reactant complex of the gas-phase protolysis Rh(acac)(cod) + CH3OH → Rh(CH3O)(cod) + Hacac, singlet; Hacac: acetylacetone (enol), acac: acetylacetonate, cod: 1,5-cyclooctadiene by ωB97X-D3(BJ) => S_rel (298 K, 1 bar, separated reactants as zero) -146.6 J/(mol K), sum of Hirshfeld atomic charges Σq over the fragment from reactant 1 0.07 e
the reactant complex of the gas-phase abstraction Ru(C2H5)Cp(CO)2 + OH → Ru(CH3CH)Cp(CO)2 + H2O, doublet by ωB97X-D3(BJ) => S_rel (298 K, 1 bar, separated reactants as zero) -117.8 J/(mol K), sum of Hirshfeld atomic charges Σq over the fragment from reactant 1 0.03 e, Nα − Nβ on the first reactant fragment 0.04
complex between the products TiI3 and HI of the gas-phase TiI4 + H abstraction reaction, 2S+1 = 2 by ωB97X-D3(BJ) => S_rel (298 K, 1 bar, separated reactants as zero) -66.4 J/(mol K), sum of Hirshfeld atomic charges Σq over the fragment from reactant 1 -0.09 e, Nα − Nβ on the first reactant fragment 1.00
reactant-side complex (gas-phase ligand exchange, MoO2I2 + Al(CH3)3 → MoO2(CH3)I + Al(CH3)2I), S = 0 by ωB97X-D3(BJ) => S_rel (298 K, 1 bar, separated reactants as zero) -164.1 J/(mol K), r(O–Al) for the extra bond linking the two reactants 2.07 Å, O-Al Mayer bond order (extra bond between the reactants) 0.31, sum of Hirshfeld atomic charges Σq over the fragment from reactant 1 0.25 e
reactant-side complex (gas-phase ligand exchange, RuF5 + Zn(C2H5)2 → Ru(C2H5)F4 + Zn(C2H5)F), spin multiplicity 4 by ωB97X-D3(BJ) (remark: spin-contaminated) => S_rel (298 K, 1 bar, separated reactants as zero) -148.2 J/(mol K), r(F–Zn) for the extra bond linking the two reactants 2.14 Å, F-Zn Mayer bond order (extra bond between the reactants) 0.19, sum of Hirshfeld atomic charges Σq over the fragment from reactant 1 -0.42 e, Nα − Nβ on the first reactant fragment 3.97
intermediate of the gas-phase ligand exchange CoCp2 + AlCl3 → CoCpCl + AlCpCl2, doublet, with both the old and the new bonds by ωB97X-D3(BJ) => S_rel (298 K, 1 bar, separated reactants as zero) -169.1 J/(mol K), sum of Hirshfeld atomic charges Σq over the fragment from reactant 1 0.21 e, Nα − Nβ on the first reactant fragment 0.98
gas-phase adduct of RhCl(PF3)2 with N2H4 preceding protonolysis to Rh(NH2NH)(PF3)2 and HCl, S = 0 by ωB97X-D3(BJ) => S_rel (298 K, 1 bar, separated reactants as zero) -169.5 J/(mol K), sum of Hirshfeld atomic charges Σq over the fragment from reactant 1 -0.21 e
intermediate in the gas-phase ligand-exchange reaction TaI5 + AlCl3 → TaClI4 + AlCl2I, singlet, both breaking and forming bonds present by ωB97X-D3(BJ) => S_rel (298 K, 1 bar, separated reactants as zero) -169.0 J/(mol K), sum of Hirshfeld atomic charges Σq over the fragment from reactant 1 0.18 e
product-side complex along the gas-phase abstraction path from MoCl5 + SiH3 to MoCl4 + SiH3Cl, triplet spin state by ωB97X-D3(BJ) => S_rel (298 K, 1 bar, separated reactants as zero) -139.9 J/(mol K), sum of Hirshfeld atomic charges Σq over the fragment from reactant 1 -0.17 e, Nα − Nβ on the first reactant fragment 1.99
complex formed between WCl5 and Si(OH)(OSiH3)3 in the gas phase before they react to yield W(OH)Cl4 and SiCl(OSiH3)3, doublet; second reactant: a molecular model of a lone silanol; surface modeled: silica by ωB97X-D3(BJ) => S_rel (298 K, 1 bar, separated reactants as zero) -197.0 J/(mol K), sum of Hirshfeld atomic charges Σq over the fragment from reactant 1 -0.10 e, Nα − Nβ on the first reactant fragment 0.98
gas-phase adduct of Al(C2H5)3 with N2H4 preceding protonolysis to Al(NH2NH)(C2H5)2 and C2H6, S = 0 by ωB97X-D3(BJ) => S_rel (298 K, 1 bar, separated reactants as zero) -170.2 J/(mol K), sum of Hirshfeld atomic charges Σq over the fragment from reactant 1 -0.29 e
product-side complex on the gas-phase ligand-exchange pathway from Ga(CH3)3 + AlH3 to GaH(CH3)2 + AlH2(CH3), S = 0 by ωB97X-D3(BJ) => S_rel (298 K, 1 bar, separated reactants as zero) -148.6 J/(mol K), r(Ga–Al) for the extra bond linking the two reactants 2.59 Å, Ga-Al Mayer bond order (extra bond between the reactants) 0.32, r(Ga–H) for the extra bond linking the two reactants 1.76 Å, Ga-H Mayer bond order (extra bond between the reactants) 0.43, sum of Hirshfeld atomic charges Σq over the fragment from reactant 1 -0.03 e
gas-phase association complex of WCl5 and cyclo-(OSiH2OSiH2) preceding formation of W(OSiH2OSiH2Cl)Cl4, doublet; second reactant: a molecular model of a siloxane ring of two Si; surface modeled: silica by ωB97X-D3(BJ) => S_rel (298 K, 1 bar, separated reactants as zero) -152.5 J/(mol K), sum of Hirshfeld atomic charges Σq over the fragment from reactant 1 -0.14 e, Nα − Nβ on the first reactant fragment 0.98
reactant complex for gas-phase oxidative addition of SiH2Cl2 to Ni(PF3)3 to give Ni(SiH2Cl)Cl(PF3)3, S = 0 by ωB97X-D3(BJ) => S_rel (298 K, 1 bar, separated reactants as zero) -173.1 J/(mol K), r(Ni–H) for the extra bond linking the two reactants 1.54 Å, Ni-H Mayer bond order (extra bond between the reactants) 0.43, sum of Hirshfeld atomic charges Σq over the fragment from reactant 1 0.07 e
the reactant complex of the gas-phase reaction HfCp2Cl2 + HOSiH2OSiH2OH → Hf(OSiH2OSiH2OH)CpCl2 + CpH, singlet; second reactant: a molecular model of a pair of neighbouring silanols; surface modeled: silica by ωB97X-D3(BJ) => S_rel (298 K, 1 bar, separated reactants as zero) -188.7 J/(mol K), sum of Hirshfeld atomic charges Σq over the fragment from reactant 1 0.16 e
intermediate of the gas-phase ligand exchange Mo(CH2CHCH2)Cp(CO)2 + AlH3 → MoHCp(CO)2 + AlH2(CH2CHCH2), singlet, both breaking and forming bonds present by ωB97X-D3(BJ) => S_rel (298 K, 1 bar, separated reactants as zero) -150.2 J/(mol K), r(Mo–Al) for the extra bond linking the two reactants 2.76 Å, Mo-Al Mayer bond order (extra bond between the reactants) 0.47, sum of Hirshfeld atomic charges Σq over the fragment from reactant 1 0.21 e